Computed values

A (10-10) film of ScAuSn intermetallic (thickness ≈ 8 Å, indices referred to the ordered cell, Cu substituted for the outermost Au) was studied in HSE06, where its D(E) averaged from about 0.2 eV below to about 0.2 eV above E_F equals 0.394 states/eV per atom.
Within HSE06, the (10-10) surface of Mg3Y3CuZn2 (P-62m) (19.2 Å film) is found to have a D(E) averaged from about 0.2 eV below to about 0.2 eV above E_F of 0.717 states/eV per atom.
Within r²SCAN, the lithium lanthanum germanide LiLaGe₂ (#62) is found to have a D(E) averaged from about 0.4 eV below to about 0.4 eV above E_F of 0.256 states/eV per atom.
Within r2SCAN+D3(BJ), Pt₅S₂Se₆Te₂ (#1) is found to have a D(E) averaged from about 0.4 eV below to about 0.4 eV above E_F of 0.233 states/eV per atom.
A (001) slab of magnesium hafnium sulfide MgHf₂S₄ (#12) (thickness t = 11.0 Å) was studied in HSE06 (remark: doubtful), where its D(E) averaged from about 0.2 eV below to about 0.2 eV above E_F equals 0.295 states/eV per atom.
A neutral Ga vacancy in Ga2AlBN4 (P-42m) (32-atom cell) was studied in vdW-DF-cx, where its computed largest eigenvalue gap in the neighborhood of the Fermi level equals 2.156 eV.
Within PBEsol, the (110) surface of InGeI3 (Cmcm) (16.5 Å film) is found to have an electron affinity (EA) of 3.88 eV.
Hf substituting for La in LaNiO3 (R-3c) (1 in 8) was studied in SOGGA, where its D(E) averaged from about 0.4 eV below to about 0.4 eV above E_F equals 0.373 states/eV per atom, its spin polarization near E_F equals -18.91 %, its net spin magnetisation per cell equals 4.258 μ_B and its highest spin magnetic moment among all atomic sites equals 0.625 μ_B.